{"compound": "Tl2ZrBr6", "space_group": "C2/m", "system": "(001) surface, 12.2 Å film", "method": "r2SCAN meta-GGA", "conduction band minimum below the vacuum level [eV]": 3.9}
{"compound": "Sb6STe8", "system": "neutral Te vacancy (site 2 of 3) in a sheet, 30-atom cell", "method": "HSE06 hybrid DFT", "remark": "doubtful", "conduction band minimum below the vacuum level [eV]": 4.3}
{"compound": "(11-20) MgBeZnTe3 surface", "space_group": "P3m1", "system": "8.5 Å film", "method": "HISS+SOC", "conduction band minimum below the vacuum level [eV]": 2.9}
{"compound": "(110) ordered PbSnS0.5Se1.5 surface", "space_group": "P4mm", "system": "6.0 Å film", "method": "DFT-LDA", "conduction band minimum below the vacuum level [eV]": 3.5}
{"compound": "(010) ordered In0.6Al0.4P0.2Sb0.8 surface", "space_group": "Cm", "system": "6.6 Å film", "method": "DFT-LDA", "conduction band minimum below the vacuum level [eV]": 4.7}
{"compound": "(11-20) ordered Rb0.5K0.5CdAs surface", "space_group": "P-3m1", "system": "9.0 Å film", "method": "DFT (PBEsol)", "conduction band minimum below the vacuum level [eV]": 3.0}
{"compound": "Mg2SeI2", "space_group": "R-3m", "system": "sheet, 1 layer", "method": "rev-vdW-DF2", "conduction band minimum below the vacuum level [eV]": 3.7}
{"compound": "(110) Cs2Ga2As2O surface", "space_group": "C2/m", "system": "7.6 Å film", "method": "r²SCAN+D4", "conduction band minimum below the vacuum level [eV]": 1.4}
{"compound": "(010) BiSb3Te6 surface", "space_group": "P2_1/m", "system": "8.5 Å film", "method": "rMS-RPBEl", "conduction band minimum below the vacuum level [eV]": 4.1}
{"compound": "LaSe2", "space_group": "Immm", "system": "(100) surface, 8.6 Å film", "method": "HSE06 hybrid DFT", "conduction band minimum below the vacuum level [eV]": 3.6}
{"compound": "Sb4S3Se3", "space_group": "Pmc21", "system": "sheet, 1 layer", "method": "rev-vdW-DF2", "remark": "doubtful", "conduction band minimum below the vacuum level [eV]": 4.7}
{"compound": "ordered Hf0.6Ti0.4S0.8Se1.2", "space_group": "Cm", "system": "ultrathin sheet, 2 layers", "method": "vdW-DF", "remark": "doubtful", "conduction band minimum below the vacuum level [eV]": 5.4}
{"compound": "(010) CsZnInP2 surface", "space_group": "C2/m", "system": "8.3 Å film", "method": "r²SCAN+D3(BJ)-ATM", "conduction band minimum below the vacuum level [eV]": 2.9}
{"compound": "(010) anticotunnite dilithium sulfide surface", "system": "3.8 Å film", "method": "rVV10", "conduction band minimum below the vacuum level [eV]": 2.0}
{"compound": "(010) ordered BaSe0.5Te0.5 surface", "space_group": "Pmmn", "system": "6.8 Å film", "method": "r2SCAN meta-GGA", "conduction band minimum below the vacuum level [eV]": 2.1}
{"compound": "(010) Tl2Se5 surface", "space_group": "C2/m", "system": "12.3 Å film", "method": "r2SCAN meta-GGA", "conduction band minimum below the vacuum level [eV]": 4.1}
{"compound": "Ag2SO3", "space_group": "P21/c", "system": "(001) surface, 9.4 Å film", "method": "r2SCAN meta-GGA", "conduction band minimum below the vacuum level [eV]": 3.3}
{"compound": "(11-20) KGdS2 surface", "space_group": "R-3m", "system": "6.1 Å film", "method": "DFT (PBEsol)", "conduction band minimum below the vacuum level [eV]": 3.0}
{"compound": "GaAlBi2", "space_group": "I-42d", "system": "(110) surface, 4.5 Å film", "method": "HSE06 hybrid DFT", "conduction band minimum below the vacuum level [eV]": 3.5}
{"compound": "CdI2", "space_group": "P-3m1", "system": "sheet, 4 layers", "method": "r²SCAN+D3(BJ)", "conduction band minimum below the vacuum level [eV]": 3.8}
{"compound": "Zn3Se2Te", "space_group": "I-4m2", "system": "(100) surface, 8.2 Å film", "method": "DFT-LDA", "conduction band minimum below the vacuum level [eV]": 3.9}
{"compound": "(010) Ga2Ti2O7 surface", "space_group": "P2_1/c", "system": "9.8 Å film", "method": "r²SCAN+D3(BJ)-ATM", "conduction band minimum below the vacuum level [eV]": 4.4}
{"compound": "ordered Hf0.8Zr0.2Se2", "space_group": "C2/m", "system": "ultrathin sheet, 2 layers", "method": "HSE06+D3", "conduction band minimum below the vacuum level [eV]": 4.9}
{"compound": "Ga4AlN3P2", "space_group": "C2", "system": "(100) surface, 15.4 Å film", "method": "optB88-vdW", "conduction band minimum below the vacuum level [eV]": 5.0}